[HSE06+D3(BJ)//r²SCAN+rVV10] Zn_4/ML-WS2 (ML = monolayer), lowest form found, unreacted with the surface (remark: the same calculation in r2SCAN+rVV10 missed its lab check): per-atom dissociation energy of the supported cluster into isolated adatoms = 0.07 eV, E_b = (E_slab + n E_atom − E_cluster/slab)/n = 0.46 eV, binding energy relative to separate adsorbed clusters of 2 and 2 atoms (positive if bound) = 0.47 eV